Calculated properties

Crystal & Symmetry & Case & Method & Remark & Result \\
\hline
AlTi₃Zn & C2/c, No. 15 & - & DFT (r2SCAN) & - & a-axis lattice constant 3.926 Å; lattice parameter b 20.72 Å; c-axis lattice parameter 3.926 Å \\
Cd₂SeTe₃Zn₂ & P4̄m2, No. 115 & Sb incorporated on the Te sublattice (next to 2 Cd and 2 Zn), substitution level 1/12 & hybrid DFT (HSE06) & - & computed largest spacing between adjacent energy levels near the Fermi level 1.163 eV; computed energy separation between the highest filled and lowest empty states 0.000 eV \\
Mo₂SSeTe₂ & Cm, No. 8 & two-dimensional structure, thickness of 4 layers & r2SCAN+D3(BJ) & doubtful & ionisation energy 5.18 eV \\
Pd7Ag6 & R-3m & (10-11) surface, 13.3 Å film & DFT (PBEsol) & - & work function Φ 4.67 eV \\